Simulation summary

r2SCAN meta-GGA run on cubic TaNb6In [Pm-3] finished: lattice constant a = 5.289 Å
r2SCAN meta-GGA run on monoclinic ordered InP0.75As0.25 [Pm], In-site Fe (Fe_In) (site 1 of 8), 1 in 16 finished: lattice constant a = 7.249 Å, b-axis length = 4.182 Å, lattice constant c = 13.73 Å, average nearest-neighbor distance at the 4-coordinate dopant site = 2.428 Å, relative variation of the volume per atom = -1.520 %
r2SCAN meta-GGA run on Al5AsSb4 [I-4] finished: lattice constant a = 9.601 Å, lattice constant c = 6.076 Å
r2SCAN meta-GGA run on tetragonal TaW4Ge2Si8 [I4/mmm] finished: lattice constant a = 3.240 Å, lattice constant c = 39.79 Å